Calculated properties

low quartz (SiO₂), Ga substitutional on Si, charge 0, spin 1/2, about C1 symmetry, nucleus: Si with 4 O at 1.59 to 1.69 Å, 1.69 Å from the atom with the most spin | HSE (remark: HSE06, which gave the structure, may spread the hole too far; the isotropic part lacks core polarization) | ²⁹Si principal hyperfine coupling constant (smallest in magnitude) 31.5 MHz | intermediate-magnitude principal value of the ²⁹Si hyperfine tensor 33.7 MHz | ²⁹Si principal hyperfine coupling constant of largest magnitude 34.7 MHz
InGaZnO₄ (amorphous, low density, 5.53 g/cm³), O atom (bonded to 2 In and 1 Zn; to 1 In, 1 Ga and 1 Zn without the defect; 1.57 Å from the defect) at an O vacancy (charge +2; the missing O was bonded to 3 In and 1 Ga; nearest metals In at 1.7 Å, Ga at 2.5 Å, In at 2.5 Å, In at 2.6 Å and Zn at 3.0 Å) | r²SCAN (remark: not checked against measurements; a learned potential made the glass; includes a lasting rearrangement of the glass; without the cell's charged background, about 0.2 eV higher per unit of positive charge; with the core hole its sign may differ) | initial-state O 1s core-level binding energy shift relative to the O average in the defect-free film -0.48 eV | O 1s binding energy shift in the initial-state approximation, relative to the same atom without the defect -0.04 eV
polar o-HfO₂ with 9.38% of the cations replaced by Be and 4.69% of the O sites left vacant as compensation, fully relaxed, one Hf₂₉Be₃O₆₁ SQS, uniform shift-across (SA) switching path through Pbcm, O passing through the cation planes | r²SCAN (remark: not checked against measurements; the polar phase is strongly distorted; a more distorted form of the stress-free polar phase is lower; includes an atom's hop to another site) | ferroelectric switching energy barrier 138.7 meV per formula unit | reaction energy of polarization switching, E_final − E_initial, without dopant rearrangement 19.3 meV per formula unit | half of the polarisation reversal 2P_s along the c-axis 74.6 μC cm⁻²
L12 TiPd3 (space group Pm-3m) | PBEsol + Boltzmann transport with electron-phonon scattering (remark: the same calculation in r2SCAN missed its lab check on Hall coefficients for a constant mean free path) | ordinary low-field Hall coefficient R_H at 295 K (negative for electrons) 16.3 ×10⁻¹⁰ m³/C | μ_Hall (T = 295 K, e-ph scattering only) 140 cm2/V·s
cubic BAs | HSE06 (partly with r2SCAN force constants) + Boltzmann transport (3- and 4-phonon scattering) (remark: only informally compared with measurements) | isotopically pure lattice thermal conductivity at 300 K 1950 W/(m·K)
Ce-alloyed polar Pca2₁ HfO₂ with Ce on 12.5% of cation sites, coherently strained (111) film, 0% biaxial, disorder represented by one Hf₂₈Ce₄O₆₄ quasirandom cell, single ferroelectric domain, 1-axis long, 3-axis parallel to the fluorite-referenced polarization | r²SCAN (remark: not checked against measurements) | C11 350 GPa | C22 395 GPa | C33 391 GPa | C23 137 GPa | C13 112 GPa | C12 141 GPa
bare Ag(111), ordered monolayer of the thiol C6H6S (R-SH → RS* + ½ H2, R = phenyl), 3.47 molecules per nm², 1 per cell | rev-vdW-DF2 (remark: without the metal adatoms that real thiolates bind) | average number of bonds anchoring the adsorbate to the surface 2 per molecule | mean bonding distance between sulfur in the molecule and silver in the surface 2.51 Å
one Re atom adsorbed on free-standing monolayer graphene with a pentagon-heptagon grain boundary of tilt angle 21.8° | r2SCAN+rVV10 (remark: not checked against measurements; assumes that the spin changes freely) | out-of-plane migration barrier through the layer from the landing site 2.99 eV